r2SCAN molecular dynamics predicts that the recoil ejection of I from the surface of Si(111):H (1 H per top Si) after H → I exchange at 5.2 sites/nm² (PKA: outermost I with 1 I–Si bond to the surface, E_PKA = 3.7 eV, direction: outward normal, cell: 1.15 nm², temperature: 0 K, one trajectory) has a gain in potential energy (at 22.79 fs) of 0.60 eV, a gain in potential energy (at 49.19 fs) of 1.37 eV, a gain in potential energy (at 79.99 fs) of 2.26 eV, a gain in potential energy (at 123.99 fs) of 2.98 eV and a gain in potential energy (at 183.39 fs) of 2.66 eV.

r2SCAN molecular dynamics predicts that one impact of a neutral 25 eV Ar atom on initially bare monoclinic HfO2(-111), after adding 5.3 HF per nm² (incident along the normal, on a line that passes 1.68 Å from H 0.8 Å below the top and 1.51 Å from O 1.7 Å below the top, slab at 0 K, depths below the host's highest atom, negative above it) (remark: the total energy wasn't well conserved; one trajectory, not a mean) has a gain in potential energy (at 1.2 fs) of -0.04 eV, a gain in potential energy (at 7.1 fs) of -0.06 eV, a gain in potential energy (at 13 fs) of 0.11 eV, a gain in potential energy (at 18.9 fs) of 1.37 eV, a gain in potential energy (at 26.2 fs) of 9.99 eV and a gain in potential energy (at 31.7 fs) of 19.44 eV.